With SevenNet-l3i5 (machine-learned potential), we obtain for Cd2Sn2S3Se in Cm (remark: without LO-TO splitting) a maximum zone-center phonon frequency (no LO-TO splitting) of 265 cm-1.
Calculations on TaPd2Al in P4/mmm (under biaxial strain of +2% in the (001) plane) with MS0 yield a density of states within about 0.2 eV of the Fermi energy of 0.602 states/eV per atom, a mean magnitude of the group velocity on the Fermi surface of 5.401 10⁵ m/s, an energy relative to the unstrained structure of 6.732 meV atom⁻¹ and a mean in-plane stress σ∥ (positive = tensile) of 3.491 GPa.